Calculated properties

Within DFT-r2SCAN, CdInPS (space group Pmn21) is found to have a lattice thermal conductivity in its best direction at 300 K by the Boltzmann equation in r2SCAN of 17.49 W/(m K).